Calculated properties

BaIrGe (P4/nmm) | DFT-LDA (remark: doubtful: it includes the strain energy of another functional's geometry) | E$_{f}$: -0.6 eV per atom
HgGa$_{4}$Sb$_{4}$Te (R3m) | r2SCAN meta-GGA | E$_{f}$: -0.2 eV per atom
Mg3Ga2Al (Ibam) | HSE06 hybrid DFT (remark: doubtful: it includes the strain energy of another functional's geometry) | E$_{f}$: -0.1 eV per atom
ZnSnCSe (I2$_{1}$2$_{1}$2$_{1}$) | TPSS (remark: doubtful: it includes the strain energy of another functional's geometry) | E$_{f}$: 0.2 eV per atom
BaSrPt$_{2}$Al$_{3}$ (Cm) | DFT (PBEsol) | E$_{f}$: -0.8 eV per atom
RbSbO$_{2}$ (C2/c) | DFT (PBEsol) | E$_{f}$: -1.5 eV per atom
TaNbWMo (F-43m) | r2SCAN meta-GGA | E$_{f}$: -0.1 eV per atom
HfZr5Si3 (Amm2) | r2SCAN meta-GGA | E$_{f}$: -0.8 eV per atom
ZrPt$_{4}$Hg$_{2}$Au$_{2}$ (Imm2) | r2SCAN meta-GGA | E$_{f}$: -0.2 eV per atom
ZnCdHg$_{2}$S$_{3}$Se (Pm) | mBEEF | E$_{f}$: -0.5 eV per atom
NaPb4B3N6 (Im-3m) | WC (remark: doubtful: it includes the strain energy of another functional's geometry) | E$_{f}$: -0.1 eV per atom
Y3FeAl3Sn2 (P-62m) | r2SCAN meta-GGA | E$_{f}$: -0.6 eV per atom
Mg$_{2}$Sc$_{4}$Sn$_{3}$Si (Amm2) | r2SCAN meta-GGA | E$_{f}$: -0.6 eV per atom
CaTi$_{2}$In$_{4}$ (I4/mmm) | DFT-LDA | E$_{f}$: -0.3 eV per atom
Sc$_{3}$PdGa$_{5}$ (P-62m) | PET-MAD-S 1.6 (machine-learned potential) | E$_{f}$: -0.8 eV per atom
CdHgS2 (P3m1) | PET-OMat-S (machine-learned potential) | E$_{f}$: -0.4 eV per atom
RbCdBiBr$_{5}$Cl (P1) | PET-OMAD-S (machine-learned potential) | E$_{f}$: -1.2 eV per atom
CuGe2As3 (Imm2) | HSE06 hybrid DFT (remark: doubtful: it includes the strain energy of another functional's geometry) | E$_{f}$: -0.1 eV per atom
Pd$_{5}$Ag$_{2}$Cu$_{2}$Sn$_{3}$ (Imm2) | DFT (PBEsol) | E$_{f}$: -0.3 eV per atom
Mo$_{2}$SeTe$_{3}$ (Pm), 2D sheet, layer number N = 1 | SG4 (remark: doubtful: it includes the strain energy of another functional's geometry) | E$_{f}$: -0.4 eV per atom
Ca$_{12}$SnSi$_{3}$O$_{4}$ (Im-3m) | MACE-MPA-0 (machine-learned potential) | E$_{f}$: -1.6 eV per atom
RhPt$_{2}$Zn (I4/mmm) | HSE06 hybrid DFT (remark: doubtful: it includes the strain energy of another functional's geometry) | E$_{f}$: -0.4 eV per atom
Ca3Co4Ga2 (C2/m) | DFT (PBEsol) | E$_{f}$: -0.2 eV per atom
ScZrSnC (P-6m2) | BEEF-vdW (remark: doubtful: it includes the strain energy of another functional's geometry) | E$_{f}$: -0.8 eV per atom
Ag$_{3}$PTe$_{4}$ (Pmn2$_{1}$) | r²SCAN+SOC (remark: doubtful: it includes the strain energy of another functional's geometry) | E$_{f}$: 0.0 eV per atom
TaTi4WRu6 (Imm2) | PET-OMat-S (machine-learned potential) | E$_{f}$: -0.5 eV per atom
Hf$_{3}$Ti$_{2}$In$_{3}$ (P6$_{3}$/mcm) | PET-OMat-S (machine-learned potential) | E$_{f}$: -0.1 eV per atom
Ba$_{3}$Ta$_{2}$CrO$_{9}$ (P-3m1) | r2SCAN meta-GGA | E$_{f}$: -3.1 eV per atom
Mg$_{2}$Ge$_{2}$PSbAs$_{2}$ (C2) | PBEsol+D3 | E$_{f}$: -0.2 eV per atom
HfTiGe (P-62m) | DFT (PBEsol) | E$_{f}$: -0.8 eV per atom
Zr$_{3}$Ti$_{3}$CoSe$_{2}$ (P-62m) | BLYP (remark: doubtful: it includes the strain energy of another functional's geometry) | E$_{f}$: -0.6 eV per atom
ScAuAg (P4/nmm) | optB88-vdW (remark: doubtful: it includes the strain energy of another functional's geometry) | E$_{f}$: -0.6 eV per atom